According to r2SCAN meta-GGA, Hf3Ti3BBi2 [P-62m] has a maximum local magnetic moment of 0.67 Bohr magnetons, a volume magnetization μ0M of 0.00 T, a modulus of the electron spin polarization P(EF) of 0.00 % and an energy gain of the FM state over the most stable alternative spin configuration of -10.8 meV per magnetic atom.